| crystal | space group | system | theory | remark | result |
|---|---|---|---|---|---|
| monoclinic lead pyrophosphate | No. 14 | biaxially strained by +4.5% in the (001) plane, cell otherwise fixed | MACE-MPA-0 (machine-learned potential) | - | energy relative to the unstrained cell 10.07 meV/atom; mean in-plane stress, positive in tension 1.801 GPa |
| orthorhombic Ta₂NbSi₆ | No. 21 | (100) biaxial strain, ε = +1.6% | PET-OMat-S (machine-learned potential) | - | energy relative to the unstrained cell 9.488 meV/atom; mean in-plane stress, positive in tension 6.239 GPa |
| trigonal YSc₅N₆ | No. 164 | biaxially strained by +2.4% in the (0001) plane, cell otherwise fixed | PET-OMAD-S (machine-learned potential) | - | energy relative to the unstrained cell 19.83 meV/atom; mean in-plane stress, positive in tension 10.81 GPa |
| Bi3SbTe6 | R3m | -1.5% biaxial strain in the (0001) plane, other dimensions held | rev-vdW-DF2 | - | energy relative to the unstrained cell 4.812 meV/atom; mean in-plane stress, positive in tension -1.405 GPa |
| monoclinic B₂NP | No. 8 | +1.2% strain applied along the [001] axis | SevenNet-0+D3(BJ) (machine-learned potential) | - | energy relative to the unstrained cell 1.061 meV/atom; uniaxial stress, positive in tension 3.050 GPa |
| trigonal GaAlNAs | No. 156 | (0001) biaxial strain, ε = -3% | WC | doubtful: it includes the strain energy of another functional's geometry | energy relative to the unstrained cell 12.72 meV/atom |
| monoclinic PbSi₂ | No. 12 | (001) biaxial strain, ε = +0.8% | PET-OMat-S (machine-learned potential) | - | energy relative to the unstrained cell 1.052 meV/atom; mean in-plane stress, positive in tension 0.787 GPa |
| rhombohedral PbSnSeTe | No. 160 | biaxially strained by -3.6% in the (0001) plane, cell otherwise fixed | DFT-LDA | - | energy relative to the unstrained cell 30.61 meV/atom; mean in-plane stress, positive in tension -5.095 GPa |